DFT results

O on C's site next to Sc on Si's site in 4H-SiC (P63mc) (4H polytype, charge 0, spin 1/2, on the hexagonal site of C and the quasi-cubic site of Si, about C1 symmetry) was studied in PBEsol on HSE06 geometries, where its combined contribution of all carbon atoms to the net spin magnetisation equals 0.23 electrons, its combined contribution of all oxygen atoms to the net spin magnetisation equals 0.10 electrons, its combined contribution of all scandium atoms to the net spin magnetisation equals 0.09 electrons and its combined contribution of all silicon atoms to the net spin magnetisation equals 0.59 electrons.
Cr at a substitutional site (Cr_C) in cubic diamond (C) (charge -1, spin 1/2, about D2d symmetry) was studied in PBEsol on HSE06 geometries, where its combined contribution of all carbon atoms to the net spin magnetisation equals 0.09 electrons and its combined contribution of all chromium atoms to the net spin magnetisation equals 0.91 electrons.